Simulation summary

crystal & space group & case & functional & remark & result \\
\hline
tetragonal Mn2 V1 Zn1 & P4/mmm, no. 123 & (1 1 0)-oriented surface, film 8.2 angstroms in thickness & DFT-PBEsol & doubtful & density of states within about 0.2 eV of the Fermi level 0.820 states/eV per atom; spin polarisation near the Fermi level -32.51 %; largest spin moment on one atom 2.664 μB \\
monoclinic Al4 B3 Ga1 N8 & Cm, no. 8 & V_N⁰ defect (site 2 of 8), 32-atom supercell & SOGGA11 & - & calculated widest gap near the Fermi level 1.223 eV; calculated gap between filled and empty levels 0.290 eV \\